Relaxed structures from a DFT study of Ag substituting for Al at the Σ5 (310)[001] symmetric tilt grain boundary in θ-CuAl2

They can include metastable forms and reference structures, such as a clean host or a free molecule. Learned potentials proposed many of the starting structures, and made any amorphous part.

A bicrystal and its third vector (1 Ag, 111 Al and 56 Cu atoms), relaxed in r2SCAN:
168
Lattice="9.5995 0 0.0001 -2.3999 9.4891 0.0001 0.0002 0.0003 26.7116" pbc="T T T"
Cu 1.184 1.056 0.001
Cu 3.589 1.054 0.001
Cu 5.985 1.054 0.001
Cu 8.389 1.054 0.001
Al -0.013 3.39 0.001
Al 4.787 3.388 0.001
Al 2.388 5.223 0.001
Al 7.188 5.22 0.001
Al -0.012 6.384 0.001
Al 4.79 6.384 0.001
Al 2.384 8.3 0.001
Al 7.184 8.302 0.001
Al -0.014 8.803 1.518
Al 4.786 8.8 1.518
Al 2.389 2.546 1.647
Al 7.188 2.547 1.648
Cu -1.186 4.74 1.988
Cu 1.162 4.737 1.989
Cu 3.614 4.739 1.988
Cu 5.961 4.738 1.988
Al -0.014 0.724 2.249
Al 4.786 0.724 2.247
Al 2.386 6.941 2.271
Al 7.185 6.942 2.269
Al -0.016 3.111 3.517
Al 4.786 3.111 3.517
Al -0.012 6.295 3.621
Al 4.787 6.294 3.622
Cu -1.21 8.553 3.791
Cu 1.182 8.556 3.792
Cu 3.59 8.554 3.792
Cu 5.981 8.556 3.792
Al 2.385 1.295 4.083
Al 7.187 1.298 4.084
Al 2.388 4.497 4.219
Al 7.186 4.5 4.218
Al 2.384 6.932 5.384
Al 7.183 6.93 5.388
Al -0.014 0.591 5.468
Al 4.785 0.589 5.47
Cu 1.187 2.827 5.733
Cu 3.584 2.825 5.733
Cu 5.987 2.829 5.733
Cu 8.383 2.829 5.735
Al -0.016 5.074 6.005
Al 4.787 5.074 6.006
Al -0.015 8.29 6.054
Al 4.786 8.291 6.056
Al 2.385 1.19 7.297
Al 7.183 1.19 7.293
Al 2.385 4.408 7.344
Al 7.182 4.413 7.349
Cu -1.214 6.656 7.622
Cu 1.183 6.652 7.618
Cu 3.585 6.657 7.617
Cu 5.983 6.659 7.624
Al 2.384 8.893 7.887
Al 7.186 8.895 7.88
Al -0.013 2.548 7.967
Al 4.786 2.552 7.966
Al -0.024 4.985 9.133
Al 4.79 4.986 9.13
Al -0.016 8.182 9.273
Al 4.783 8.184 9.274
Cu 1.187 0.921 9.56
Cu 3.58 0.928 9.56
Cu 5.991 0.929 9.555
Cu 8.377 0.926 9.556
Al 2.382 3.184 9.728
Al 7.183 3.189 9.734
Al 2.387 6.389 9.837
Al 7.184 6.366 9.85
Al -0.017 2.532 11.067
Al 4.786 2.539 11.071
Al 2.39 8.774 11.111
Al 7.18 8.764 11.11
Cu 1.202 4.756 11.331
Cu 3.562 4.761 11.33
Cu 6.007 4.734 11.385
Cu 8.357 4.725 11.39
Al -0.019 6.921 11.706
Al 4.779 6.931 11.708
Al 2.384 0.625 11.818
Al 7.184 0.695 11.839
Al -0.006 1.171 13.357
Al 4.777 1.172 13.357
Ag 2.392 2.958 13.357
Al 7.174 3.115 13.356
Al 0.04 4.193 13.357
Al 4.727 4.227 13.357
Al 2.381 6.039 13.357
Al 7.18 6.08 13.357
Cu -1.223 8.398 13.357
Cu 1.194 8.389 13.357
Cu 3.581 8.426 13.357
Cu 5.98 8.429 13.357
Al 2.384 0.625 14.896
Al 7.184 0.695 14.875
Al -0.019 6.921 15.008
Al 4.779 6.931 15.006
Cu 6.007 4.734 15.329
Cu 8.357 4.725 15.324
Cu 1.202 4.756 15.383
Cu 3.562 4.761 15.383
Al -0.017 2.532 15.647
Al 4.786 2.539 15.643
Al 2.39 8.774 15.603
Al 7.18 8.765 15.603
Al 2.387 6.389 16.877
Al 7.184 6.366 16.864
Al 2.382 3.184 16.985
Al 7.183 3.19 16.98
Cu 1.187 0.921 17.154
Cu 3.58 0.928 17.154
Cu 5.991 0.929 17.159
Cu 8.377 0.926 17.157
Al -0.016 8.182 17.441
Al 4.783 8.184 17.439
Al -0.024 4.986 17.58
Al 4.79 4.986 17.583
Al -0.013 2.548 18.746
Al 4.786 2.552 18.747
Al 2.384 8.893 18.827
Al 7.185 8.895 18.834
Cu -1.214 6.657 19.091
Cu 1.183 6.652 19.096
Cu 3.585 6.657 19.097
Cu 5.983 6.66 19.09
Al 2.385 1.19 19.416
Al 7.183 1.19 19.421
Al 2.385 4.408 19.369
Al 7.182 4.414 19.365
Al -0.016 5.075 20.708
Al 4.787 5.074 20.707
Al -0.015 8.29 20.659
Al 4.786 8.291 20.658
Cu 1.187 2.828 20.98
Cu 3.584 2.825 20.981
Cu 5.987 2.83 20.98
Cu 8.383 2.83 20.978
Al -0.014 0.591 21.245
Al 4.785 0.59 21.244
Al 2.384 6.932 21.33
Al 7.183 6.931 21.325
Al 2.388 4.497 22.495
Al 7.186 4.501 22.495
Al 2.385 1.296 22.631
Al 7.186 1.298 22.629
Cu -1.21 8.554 22.922
Cu 1.182 8.556 22.922
Cu 3.59 8.555 22.922
Cu 5.981 8.557 22.921
Al -0.012 6.295 23.093
Al 4.787 6.294 23.092
Al -0.016 3.112 23.196
Al 4.786 3.111 23.197
Al 2.387 6.942 24.443
Al 7.185 6.943 24.444
Al -0.014 0.725 24.465
Al 4.786 0.725 24.466
Cu -1.185 4.741 24.726
Cu 1.163 4.737 24.724
Cu 3.614 4.739 24.726
Cu 5.961 4.739 24.725
Al 2.39 2.547 25.066
Al 7.188 2.548 25.066
Al -0.013 8.804 25.195
Al 4.786 8.801 25.196

A bicrystal and its third vector (112 Al and 56 Cu atoms), relaxed in r2SCAN:
168
Lattice="9.5995 0 0 -2.3999 9.4891 0 0 0 26.698" pbc="T T T"
Cu 1.198 1.062 0
Cu 3.603 1.061 0
Cu 5.998 1.062 0
Cu 8.403 1.061 0
Al 0 3.396 0
Al 4.8 3.396 0
Al 2.4 5.231 0
Al 7.2 5.231 0
Al 0.001 6.392 0
Al 4.801 6.392 0
Al 2.399 8.308 0
Al 7.199 8.308 0
Al 0.001 8.807 1.518
Al 4.8 8.807 1.518
Al 2.402 2.553 1.647
Al 7.202 2.553 1.647
Cu -1.173 4.746 1.986
Cu 1.174 4.745 1.987
Cu 3.627 4.746 1.986
Cu 5.974 4.745 1.987
Al 0 0.73 2.248
Al 4.799 0.73 2.248
Al 2.4 6.949 2.269
Al 7.2 6.949 2.269
Al -0.001 3.115 3.514
Al 4.798 3.115 3.514
Al 0.001 6.3 3.622
Al 4.801 6.3 3.622
Cu -1.196 8.559 3.791
Cu 1.196 8.561 3.791
Cu 3.604 8.559 3.791
Cu 5.996 8.561 3.791
Al 2.401 1.302 4.081
Al 7.201 1.302 4.081
Al 2.401 4.502 4.217
Al 7.201 4.502 4.217
Al 2.399 6.936 5.385
Al 7.199 6.936 5.385
Al 0 0.594 5.469
Al 4.799 0.594 5.469
Cu 1.201 2.831 5.731
Cu 3.598 2.831 5.732
Cu 6.001 2.831 5.731
Cu 8.398 2.831 5.732
Al 0.001 5.076 6.004
Al 4.8 5.076 6.004
Al 0.001 8.295 6.056
Al 4.801 8.295 6.056
Al 2.399 1.194 7.293
Al 7.198 1.194 7.293
Al 2.399 4.413 7.345
Al 7.199 4.413 7.345
Cu -1.198 6.658 7.617
Cu 1.199 6.658 7.618
Cu 3.602 6.658 7.617
Cu 5.998 6.658 7.618
Al 2.4 8.895 7.88
Al 7.2 8.895 7.88
Al 0.001 2.553 7.964
Al 4.801 2.553 7.964
Al -0.001 4.987 9.132
Al 4.799 4.987 9.132
Al -0.001 8.187 9.268
Al 4.799 8.187 9.268
Cu 1.204 0.928 9.558
Cu 3.595 0.93 9.557
Cu 6.004 0.928 9.558
Cu 8.395 0.93 9.557
Al 2.399 3.189 9.727
Al 7.198 3.189 9.727
Al 2.401 6.374 9.835
Al 7.201 6.374 9.835
Al 0 2.54 11.08
Al 4.8 2.54 11.08
Al 2.4 8.759 11.101
Al 7.2 8.759 11.101
Cu 1.225 4.744 11.362
Cu 3.572 4.743 11.363
Cu 6.025 4.744 11.362
Cu 8.372 4.743 11.363
Al -0.002 6.936 11.702
Al 4.798 6.936 11.702
Al 2.399 0.682 11.831
Al 7.199 0.682 11.831
Al 0.001 1.181 13.349
Al 4.801 1.181 13.349
Al 2.399 3.097 13.349
Al 7.199 3.097 13.349
Al 0 4.258 13.349
Al 4.8 4.258 13.349
Al 2.4 6.093 13.349
Al 7.199 6.093 13.349
Cu -1.203 8.428 13.349
Cu 1.202 8.427 13.349
Cu 3.596 8.428 13.349
Cu 6.001 8.427 13.349
Al 2.399 0.682 14.867
Al 7.199 0.682 14.867
Al -0.002 6.936 14.996
Al 4.798 6.936 14.996
Cu 1.225 4.744 15.336
Cu 3.572 4.743 15.335
Cu 6.025 4.744 15.336
Cu 8.372 4.743 15.335
Al 0 2.54 15.618
Al 4.8 2.54 15.618
Al 2.4 8.759 15.597
Al 7.2 8.759 15.597
Al 2.401 6.374 16.863
Al 7.201 6.374 16.863
Al 2.399 3.189 16.971
Al 7.198 3.189 16.971
Cu 1.204 0.928 17.14
Cu 3.595 0.93 17.14
Cu 6.004 0.928 17.14
Cu 8.395 0.93 17.14
Al -0.001 8.187 17.43
Al 4.799 8.187 17.43
Al -0.001 4.987 17.566
Al 4.799 4.987 17.566
Al 0.001 2.553 18.734
Al 4.801 2.553 18.734
Al 2.4 8.895 18.818
Al 7.2 8.895 18.818
Cu -1.198 6.658 19.081
Cu 1.199 6.658 19.08
Cu 3.602 6.658 19.081
Cu 5.998 6.658 19.08
Al 2.399 1.194 19.405
Al 7.198 1.194 19.405
Al 2.399 4.413 19.353
Al 7.199 4.413 19.353
Al 0.001 8.295 20.642
Al 4.801 8.295 20.642
Al 0.001 5.076 20.694
Al 4.8 5.076 20.694
Cu 1.201 2.831 20.967
Cu 3.598 2.831 20.966
Cu 6.001 2.831 20.967
Cu 8.398 2.831 20.966
Al 0 0.594 21.229
Al 4.799 0.594 21.229
Al 2.399 6.936 21.313
Al 7.199 6.936 21.313
Al 2.401 4.502 22.481
Al 7.201 4.502 22.481
Al 2.401 1.302 22.617
Al 7.201 1.302 22.617
Cu -1.196 8.559 22.906
Cu 1.196 8.561 22.907
Cu 3.604 8.559 22.906
Cu 5.996 8.561 22.907
Al 0.001 6.3 23.076
Al 4.801 6.3 23.076
Al -0.001 3.115 23.184
Al 4.798 3.115 23.184
Al 2.4 6.949 24.429
Al 7.2 6.949 24.429
Al 0 0.73 24.45
Al 4.799 0.73 24.45
Cu -1.173 4.746 24.712
Cu 1.174 4.745 24.711
Cu 3.627 4.746 24.712
Cu 5.974 4.745 24.711
Al 2.402 2.553 25.051
Al 7.202 2.553 25.051
Al 0.001 8.807 25.18
Al 4.8 8.807 25.18

A bicrystal and its third vector (1 Ag, 55 Al and 28 Cu atoms), relaxed in r2SCAN:
84
Lattice="4.7997 0 0 2.3999 9.4891 -0.0001 0 -0.0003 26.698" pbc="T T T"
Cu 1.194 1.042 0.002
Cu 3.598 1.042 0.002
Al 4.796 3.377 0.001
Al 2.396 5.219 0.002
Al 4.796 6.373 0.002
Al 2.396 8.29 0.002
Al 4.796 8.786 1.515
Al 2.396 2.537 1.646
Cu 3.623 4.729 1.985
Cu 5.97 4.729 1.985
Al 4.796 0.715 2.246
Al 2.397 6.934 2.268
Al 4.797 3.102 3.511
Al 4.797 6.291 3.61
Cu 3.601 8.549 3.789
Cu 5.993 8.548 3.789
Al 2.397 1.288 4.081
Al 2.397 4.497 4.211
Al 2.397 6.928 5.382
Al 4.797 0.59 5.461
Cu 1.199 2.827 5.727
Cu 3.594 2.827 5.726
Al 4.797 5.073 5.999
Al 4.797 8.293 6.05
Al 2.397 1.188 7.285
Al 2.397 4.419 7.331
Cu 3.598 6.661 7.613
Cu 5.995 6.661 7.613
Al 2.397 8.897 7.879
Al 4.797 2.559 7.956
Al 4.796 4.998 9.121
Al 4.797 8.194 9.263
Cu 1.202 0.937 9.544
Cu 3.591 0.937 9.544
Al 2.396 3.196 9.719
Al 2.396 6.397 9.836
Al 4.796 2.549 11.045
Al 2.396 8.792 11.103
Cu 1.215 4.762 11.338
Cu 3.576 4.762 11.337
Al 4.795 6.936 11.693
Al 2.396 0.657 11.808
Al 4.795 1.183 13.351
Ag 2.394 2.993 13.351
Al 4.795 4.208 13.351
Al 2.396 6.041 13.351
Cu 3.591 8.414 13.351
Cu 6.001 8.413 13.351
Al 2.396 0.657 14.893
Al 4.795 6.935 15.008
Cu 1.215 4.762 15.364
Cu 3.576 4.762 15.364
Al 2.396 8.791 15.599
Al 4.796 2.549 15.657
Al 2.396 6.397 16.865
Al 2.396 3.195 16.983
Cu 1.202 0.936 17.157
Cu 3.591 0.937 17.157
Al 4.797 8.194 17.438
Al 4.796 4.997 17.58
Al 4.797 2.559 18.745
Al 2.397 8.897 18.823
Cu 3.598 6.661 19.088
Cu 5.995 6.661 19.088
Al 2.397 1.188 19.416
Al 2.397 4.419 19.37
Al 4.797 5.073 20.702
Al 4.797 8.293 20.651
Cu 1.199 2.827 20.975
Cu 3.595 2.827 20.975
Al 4.797 0.59 21.24
Al 2.397 6.928 21.319
Al 2.397 4.497 22.49
Al 2.397 1.288 22.621
Cu 3.601 8.549 22.913
Cu 5.993 8.548 22.913
Al 4.797 6.291 23.091
Al 4.797 3.102 23.19
Al 2.397 6.933 24.433
Al 4.796 0.715 24.456
Cu 3.623 4.729 24.716
Cu 5.97 4.729 24.716
Al 2.396 2.537 25.056
Al 4.796 8.786 25.187

A bicrystal and its third vector (56 Al and 28 Cu atoms), relaxed in r2SCAN:
84
Lattice="4.7997 0 0 2.3999 9.4891 0 0 0 26.6846" pbc="T T T"
Cu 1.198 1.044 0
Cu 3.602 1.044 0
Al 4.8 3.382 0
Al 2.4 5.219 0
Al 4.8 6.375 0
Al 2.4 8.29 0
Al 4.8 8.781 1.514
Al 2.4 2.539 1.646
Cu 3.626 4.732 1.986
Cu 5.973 4.732 1.986
Al 4.8 0.713 2.245
Al 2.4 6.938 2.265
Al 4.8 3.101 3.51
Al 4.8 6.292 3.616
Cu 3.604 8.549 3.789
Cu 5.996 8.549 3.789
Al 2.4 1.289 4.081
Al 2.4 4.497 4.212
Al 2.4 6.929 5.382
Al 4.8 0.589 5.463
Cu 1.202 2.828 5.728
Cu 3.598 2.828 5.728
Al 4.8 5.073 6.004
Al 4.8 8.295 6.051
Al 2.4 1.194 7.291
Al 2.4 4.416 7.338
Cu 3.602 6.661 7.614
Cu 5.998 6.661 7.614
Al 2.4 8.9 7.879
Al 4.8 2.56 7.96
Al 4.8 4.992 9.13
Al 4.8 8.2 9.261
Cu 1.204 0.94 9.553
Cu 3.596 0.94 9.553
Al 2.4 3.198 9.726
Al 2.4 6.388 9.832
Al 4.8 2.551 11.077
Al 2.4 8.776 11.097
Cu 1.226 4.757 11.356
Cu 3.573 4.757 11.356
Al 4.8 6.95 11.696
Al 2.4 0.708 11.828
Al 4.8 1.199 13.342
Al 2.4 3.115 13.342
Al 4.8 4.27 13.342
Al 2.4 6.107 13.342
Cu 3.598 8.446 13.342
Cu 6.002 8.446 13.342
Al 2.4 0.708 14.856
Al 4.8 6.95 14.989
Cu 1.226 4.757 15.328
Cu 3.573 4.757 15.328
Al 4.8 2.551 15.608
Al 2.4 8.776 15.587
Al 2.4 6.388 16.853
Al 2.4 3.198 16.958
Cu 1.204 0.94 17.131
Cu 3.596 0.94 17.131
Al 4.8 8.2 17.423
Al 4.8 4.992 17.554
Al 4.8 2.56 18.725
Al 2.4 8.9 18.805
Cu 3.602 6.661 19.07
Cu 5.998 6.661 19.07
Al 2.4 4.416 19.347
Al 2.4 1.194 19.393
Al 4.8 8.295 20.633
Al 4.8 5.073 20.68
Cu 1.202 2.828 20.957
Cu 3.598 2.828 20.957
Al 4.8 0.589 21.221
Al 2.4 6.929 21.302
Al 2.4 4.497 22.473
Al 2.4 1.289 22.604
Cu 3.604 8.549 22.896
Cu 5.996 8.549 22.896
Al 4.8 6.292 23.069
Al 4.8 3.101 23.174
Al 4.8 0.713 24.439
Al 2.4 6.938 24.419
Cu 3.626 4.732 24.698
Cu 5.973 4.732 24.698
Al 2.4 2.539 25.038
Al 4.8 8.781 25.171
